Q: What does LC-ωPBE-D3(BJ)/SMD//B3LYP-D4 give for rupture of the Ga-N linkage in the GaF2(H2O)-NHGa(OH)2(H2O) cluster (a model of GaN) by H2O2 with its O-O bond intact, in water (3 further explicit waters, etchant at 1 mol/L, an alternative to the lowest path found, a path on which the metal first binds the new group) (remark: this method missed its lab check; the metal has fewer neighbors than in many solids, so may react far more easily than its film; the metal may hold too few waters; ωB97M-V's barriers on metals are below measured ones; forms with a further bridge, which can be much lower, were left out)?
A: The Gibbs free energy barrier at 25 °C (largest rise from the reactants or any preceding minimum) is 76.6 kJ mol⁻¹.

Q: What does LC-ωPBE-D3(BJ)/SMD//B3LYP-D4 give for the aqueous oxidation of the Si-Sb bond of SiH2(OH)-SbH2 (a cluster model of antimony-doped silicon) by H2O2 with HF (3 further explicit waters, etchant at 1 mol/L, its parts already together, a second alternative to the lowest path found, multistep oxidation) (remark: this method missed its lab check)?
A: The Gibbs free energy barrier at 25 °C (largest rise from the reactants or any preceding minimum) is 120.4 kJ mol⁻¹.

Q: What does PBE0-D3(BJ)/SMD//B3LYP-D4 give for the aqueous cleavage of the Si-Si bond of Si(SiH3)F2-SiH3 (a cluster model of silicon) by water (no further explicit waters, etchant at 1 mol/L, direct path with no adduct) (remark: this method missed its lab check)?
A: The Gibbs free energy barrier at 25 °C (largest rise from the reactants or any preceding minimum) is 137.9 kJ mol⁻¹ and the log10 of the Eyring rate constant per bond (s⁻¹) in pure water at 25 °C is -11.4.

Task: estimate the PBE0-D3(BJ)/SMD//B3LYP-D4 result for the aqueous cleavage of the Si-O bond of Si(CH3)2(OH)-OSi(OH)3 (a cluster model of a low-k organosilicate) by OH⁻ with N(CH3)4⁺ (3 further explicit waters, etchant at 1 mol/L, its parts already together, associative path) (remark: this method missed its lab check).
Answer: Gibbs free energy barrier at 25 °C (largest rise from the reactants or any preceding minimum) 92.0 kJ mol⁻¹ and log₁₀(k_TST/s⁻¹) per bond (25 °C, [preassociated etchant] = 1 M) -3.3

Q: What does PBE0-D3(BJ)/SMD//B3LYP-D4 give for Ge–Si oxidation by H2O2(aq) in SiGe modeled as the GeH2F-SiH3 cluster (3 further explicit waters, etchant at 1 mol/L, multistep oxidation) (remark: this method missed its lab check; ωB97M-V's barriers for Ge and SiGe are far above those from measured etch rates)?
A: The Gibbs free energy barrier at 25 °C (largest rise from the reactants or any preceding minimum) is 100.6 kJ mol⁻¹ and the log₁₀(k_TST/s⁻¹) per bond (25 °C, [etchant] = 1 M) is -4.8.

Task: estimate the r2SCAN-D4/SMD//B3LYP-D4 result for aqueous-phase scission of the indium–nitrogen bond in InCl2(H2O)-NHIn(OH)2(H2O) (a molecular model for InN) by H3PO4 (3 further explicit waters, etchant at 1 mol/L, an alternative to the lowest path found, a path on which the metal first binds the new group) (remark: this method missed its lab check; the metal has fewer neighbors than in many solids, so may react far more easily than its film; the metal may hold too few waters; ωB97M-V's barriers on metals are below measured ones; forms with a further bridge, which can be much lower, were left out).
Answer: Gibbs free energy barrier at 25 °C (largest rise from the reactants or any preceding minimum) 72.3 kJ mol⁻¹

Q: What does DLPNO-CCSD(T)/CBS//B3LYP-D4 plus ωB97M-V/SMD solvation give for the wet-etch step in which aqueous OH⁻ breaks the In-As bond of the InAs cluster model In(OH)2(H2O)-AsH2 (1 further explicit water, etchant at 1 mol/L, hydrolysis) (remark: this method missed its lab check; the metal has fewer neighbors than in many solids, so may react far more easily than its film; the metal may hold too few waters; with so few waters the barrier may be far off; ωB97M-V's barriers on metals are below measured ones)?
A: The Gibbs free energy barrier at 25 °C (largest rise from the reactants or any preceding minimum) is 108.0 kJ mol⁻¹ and the log₁₀(k_TST/s⁻¹) per bond (25 °C, [etchant] = 1 M) is -6.1.

Q: What does LC-ωPBE-D3(BJ)/SMD//B3LYP-D4 give for the aqueous cleavage of the Si-N bond of SiF3-N(SiH3)2 (a cluster model of silicon nitride) by F⁻ (4 further explicit waters, etchant at 1 mol/L, an alternative to the lowest path found, associative path) (remark: this method missed its lab check; rough, as a constrained structure stands in for a saddle; ωB97M-V's Si-N barriers are far below those from measured etch rates)?
A: The Gibbs free energy barrier at 25 °C (largest rise from the reactants or any preceding minimum) is 49.2 kJ mol⁻¹.

Task: estimate the ωB97M-V/SMD//B3LYP-D4 result for H3PO4-induced scission of the Si–O linkage of Si(OH)3-OH in the aqueous phase (2 further explicit waters, etchant at 1 mol/L, an alternative to the lowest path found, associative path) (remark: this method missed its lab check).
Answer: Gibbs free energy barrier at 25 °C (largest rise from the reactants or any preceding minimum) 55.5 kJ mol⁻¹

Q: What does ωB97M-V/C-PCM//B3LYP-D4 give for Si–O bond cleavage by aqueous HF2⁻ in the low-k organosilicate cluster model Si(CH3)(OH)2-OSiH3 (4 further explicit waters, etchant at 1 mol/L, associative path) (remark: this method missed its lab check)?
A: The Gibbs free energy barrier at 25 °C (largest rise from the reactants or any preceding minimum) is 57.0 kJ mol⁻¹ and the log₁₀(k_TST/s⁻¹) per bond (25 °C, [etchant] = 1 M) is 2.8.

Q: What does PBE0-D3(BJ)/SMD//B3LYP-D4 give for Si–C bond oxidation by H2O2 in aqueous solution for the Si(OH)F2-CH3 cluster model of low-k organosilicate glass (3 further explicit waters, etchant at 1 mol/L, multistep oxidation) (remark: this method missed its lab check)?
A: The Gibbs free energy barrier at 25 °C (largest rise from the reactants or any preceding minimum) is 129.1 kJ mol⁻¹ and the log₁₀(k_TST/s⁻¹) per bond (25 °C, [etchant] = 1 M) is -9.8.

Task: estimate the LC-ωPBE-D3(BJ)/SMD//B3LYP-D4 result for the aqueous cleavage of the Si-Ge bond of Si(OH)-Ge at a corner of a ten-atom cage cut from silicon and capped with H, as on a (111) face, with Si elsewhere (a cluster model of SiGe) by water (3 further explicit waters, in pure water, direct path with no adduct) (remark: this method missed its lab check; ωB97M-V's barriers for Ge and SiGe are far above those from measured etch rates).
Answer: Gibbs free energy barrier at 25 °C (largest rise from the reactants or any preceding minimum) 90.3 kJ mol⁻¹ and log10 of the Eyring rate constant per bond (s⁻¹) in pure water at 25 °C -3.0

Task: estimate the PBE0-D3(BJ)/SMD//B3LYP-D4 result for aqueous-phase scission of the silicon–nitrogen bond in SiF3-NHCH3 (a molecular model for SiCN) by HF (3 further explicit waters, etchant at 1 mol/L, an alternative to the lowest path found, associative path) (remark: this method missed its lab check; rough, as a constrained structure stands in for a saddle; ωB97M-V's Si-N barriers are far below those from measured etch rates).
Answer: Gibbs free energy barrier at 25 °C (largest rise from the reactants or any preceding minimum) 75.1 kJ mol⁻¹

Q: What does ωB97M-V/C-PCM//B3LYP-D4 give for Al(OH)F(H2O)–OAl(OH)2(H2O) + H2O (aqueous Al–O cleavage, Al2O3 cluster model) (3 further explicit waters, in pure water, hydrolysis) (remark: this method missed its lab check; the metal has fewer neighbors than in many solids, so may react far more easily than its film; the metal may hold too few waters; ωB97M-V's barriers on metals are below measured ones; forms with a further bridge, which can be much lower, were left out)?
A: The Gibbs free energy barrier at 25 °C (largest rise from the reactants or any preceding minimum) is 49.3 kJ mol⁻¹ and the log10 of the Eyring rate constant per bond (s⁻¹) in pure water at 25 °C is 4.2.

Q: What does PBE0-D3(BJ)/SMD//B3LYP-D4 give for Cd–S oxidation by H2O2(aq) in CdS modeled as the Cd(OH)(H2O)2-SH cluster (3 further explicit waters, etchant at 1 mol/L, multistep oxidation) (remark: this method missed its lab check; the metal has fewer neighbors than in many solids, so may react far more easily than its film; the metal may hold too few waters; ωB97M-V's barriers on metals are below measured ones)?
A: The Gibbs free energy barrier at 25 °C (largest rise from the reactants or any preceding minimum) is 117.8 kJ mol⁻¹ and the log₁₀(k_TST/s⁻¹) per bond (25 °C, [etchant] = 1 M) is -7.8.

Task: estimate the ωB97M-V/C-PCM//B3LYP-D4 result for aqueous-phase scission of the yttrium–oxygen bond in YF2(H2O)-OY(OH)2(H2O) (a molecular model for Y2O3) by HF (3 further explicit waters, etchant at 1 mol/L, a path on which the metal first binds the new group) (remark: this method missed its lab check; the metal has fewer neighbors than in many solids, so may react far more easily than its film; the metal may hold too few waters; ωB97M-V's barriers on metals are below measured ones; forms with a further bridge, which can be much lower, were left out).
Answer: Gibbs free energy barrier at 25 °C (largest rise from the reactants or any preceding minimum) 56.5 kJ mol⁻¹ and log₁₀(k_TST/s⁻¹) per bond (25 °C, [etchant] = 1 M) 2.9

Task: estimate the PBE0-D3(BJ)/SMD//B3LYP-D4 result for the aqueous oxidation of the Si-Si bond of SiHF-Si on an edge of a ten-atom cage cut from silicon and capped with H, as on a (100) face (a cluster model of silicon) by ClO⁻ (3 further explicit waters, etchant at 1 mol/L, multistep oxidation) (remark: this method missed its lab check; only the oxidant's O transfer was searched, and its Cl transfer may be much faster).
Answer: Gibbs free energy barrier at 25 °C (largest rise from the reactants or any preceding minimum) 44.9 kJ mol⁻¹ and log₁₀(k_TST/s⁻¹) per bond (25 °C, [etchant] = 1 M) 4.9

Task: estimate the r2SCAN-D4/SMD//B3LYP-D4 result for H3O⁺-promoted hydrolysis of the Si–O bond in the Hf silicate model cluster SiF3-OHf(OH)3 in water (3 further explicit waters, etchant at 1 mol/L, associative path) (remark: this method missed its lab check; the metal has fewer neighbors than in many solids, so may react far more easily than its film; the metal may hold too few waters; forms with a further bridge, which can be much lower, were left out).
Answer: Gibbs free energy barrier at 25 °C (largest rise from the reactants or any preceding minimum) 38.6 kJ mol⁻¹ and log₁₀(k_TST/s⁻¹) per bond (25 °C, [etchant] = 1 M) 6.0

Task: estimate the LC-ωPBE-D3(BJ)/SMD//B3LYP-D4 result for the aqueous reaction in which water, with the help of ethane-1,2-diamine, splits the Si–C bond of Si(OH)2F–CH3 (a cluster model of a low-dielectric-constant organosilicate) (3 further explicit waters, etchant at 1 mol/L, associative path) (remark: this method missed its lab check).
Answer: Gibbs free energy barrier at 25 °C (largest rise from the reactants or any preceding minimum) 139.6 kJ mol⁻¹ and log₁₀(k_TST/s⁻¹) per bond (25 °C, [etchant] = 1 M) -11.7

Q: What does ωB97M-V/SMD//B3LYP-D4 give for the wet-etch step in which aqueous HF2⁻ breaks the Ge-Si bond of the SiGe cluster model GeH2(SiH3)-SiH3 (6 further explicit waters, etchant at 1 mol/L, direct path with no adduct) (remark: this method missed its lab check; ωB97M-V's barriers for Ge and SiGe are far above those from measured etch rates)?
A: The Gibbs free energy barrier at 25 °C (largest rise from the reactants or any preceding minimum) is 161.5 kJ mol⁻¹, the log₁₀(k_TST/s⁻¹) per bond (25 °C, [etchant] = 1 M) is -15.5 and the dilute-limit log k at 25 °C (k = second-order Eyring rate constant per bond in M⁻¹ s⁻¹) is -15.5.

Task: estimate the DLPNO-CCSD(T)/CBS//B3LYP-D4 plus ωB97M-V/SMD solvation result for Si(OSiH3)F2–OSiH3 + H2O (aqueous Si–O cleavage, SiO2 cluster model) (1 further explicit water, in pure water, associative path) (remark: this method missed its lab check).
Answer: Gibbs free energy barrier at 25 °C (largest rise from the reactants or any preceding minimum) 84.6 kJ mol⁻¹ and log10 of the Eyring rate constant per bond (s⁻¹) in pure water at 25 °C -2.0

Q: What does PBE0-D3(BJ)/SMD//B3LYP-D4 give for the aqueous cleavage of the Si-N bond of Si(SiH3)3-NHSiH3 (a cluster model of silicon-rich nitride) by H3PO4 (3 further explicit waters, etchant at 1 mol/L, direct path with no adduct) (remark: this method missed its lab check; rough, as its top isn't a saddle; ωB97M-V's Si-N barriers are far below those from measured etch rates)?
A: The Gibbs free energy barrier at 25 °C (largest rise from the reactants or any preceding minimum) is 62.0 kJ mol⁻¹ and the log₁₀(k_TST/s⁻¹) per bond (25 °C, [etchant] = 1 M) is 1.9.

Q: What does LC-ωPBE-D3(BJ)/SMD//B3LYP-D4 give for H3O⁺-mediated Si–O bond hydrolysis in Si(OSiH3)F2–OSiH3 (SiO2 cluster model) in aqueous solution (2 further explicit waters, etchant at 1 mol/L, an alternative to the lowest path found, associative path) (remark: this method missed its lab check; probably too high, as the hydronium must stay beside the bond)?
A: The Gibbs free energy barrier at 25 °C (largest rise from the reactants or any preceding minimum) is 83.2 kJ mol⁻¹.

Task: estimate the PBE0-D3(BJ)/SMD//B3LYP-D4 result for aqueous-phase scission of the zinc–tellurium bond in Zn(OH)(H2O)2-TeH (a molecular model for ZnTe) by H3PO4 (3 further explicit waters, etchant at 1 mol/L, a path on which the metal first binds the new group) (remark: this method missed its lab check; the metal has fewer neighbors than in many solids, so may react far more easily than its film; the metal may hold too few waters; ωB97M-V's barriers on metals are below measured ones).
Answer: Gibbs free energy barrier at 25 °C (largest rise from the reactants or any preceding minimum) 46.8 kJ mol⁻¹ and log₁₀(k_TST/s⁻¹) per bond (25 °C, [etchant] = 1 M) 4.6